- V_O near the a-Hf0.5Zr0.5O2/a-SiO2 interface, 3-coordinated site (all Zr) in amorphous Hf0.5Zr0.5O2, 5.6 Å away from interface 1: TASK (remark: one site in one model; not converged with the cell's size; a lower structure may be missing; the same calculation in HSE06 missed its lab check) E(+2/+1) − EV, with EV of amorphous Hf0.5Zr0.5O2 3.68 eV